Computed values

## cubic diamond (C), substitutional Rh atom, charge 0, spin 1/2, about C3v symmetry, nucleus: C with 3 C at 1.49 Å and 1 Rh at 1.83 Å, with the most spin
hybrid DFT (HSE06) results
principal ¹³C hyperfine value (smallest in size): 8.48 MHz
principal ¹³C hyperfine value (middle in size): 8.48 MHz
principal ¹³C hyperfine value (largest in size): 136 MHz
core-polarization part of the isotropic ¹³C hyperfine coupling: -51.7 MHz

## 2H-AlN, pair made of N-site C and N-site C, spin-1/2 center with charge +3, near-Cs symmetry
PBEsol on HSE06 geometries results
net spin on all the Al atoms: 0.27 electrons
net spin on all the C atoms: 0.58 electrons
net spin on all the N atoms: 0.15 electrons

## rhombohedral GaInZnO<sub>4</sub> (R3m, #160), In-site Zr, ordered model, q = +1, n<sub>def</sub> = 1×10²⁰ cm⁻³, without phonon-carrier scattering
HSE06 (partly with r2SCAN force constants) + T-matrix and Boltzmann transport results
remark: the same calculation in r2SCAN missed its lab check on dopants that give free carriers; the defect's scattering is probably a little low; the change in the bonds probably reaches beyond the atoms calculated; the real, disordered material conducts heat much less well
mean phonon-defect scattering rate from the force-constant change alone (0.5 THz): 0.0087 ns⁻¹
mean phonon-defect scattering rate from the force-constant change alone (1 THz): 0.18 ns⁻¹
mean phonon-defect scattering rate from the force-constant change alone (2 THz): 2.7 ns⁻¹

## NbAl3 (I4/mmm), D022 structure, in tension along [001], other stresses relaxed
RPBE results
true tensile stress (at 1% tensile strain): 2.44 GPa
true tensile stress (at 2.5% tensile strain): 5.91 GPa
true tensile stress (at 5% tensile strain): 11.2 GPa
true tensile stress (at 7.5% tensile strain): 15.7 GPa
true tensile stress (at 10% tensile strain): 19.5 GPa
true tensile stress (at 12.5% tensile strain): 22.6 GPa